Simulation summary

compound  space group  system  method  remark  orientationally averaged effective hole mass (harmonic average) [mₑ]
HZO  P-4m2  keeping the HfTiO4 lattice  vdW-DF  -  1.006
LaGaO3  Imma  -  PBE+D3  doubtful  1.482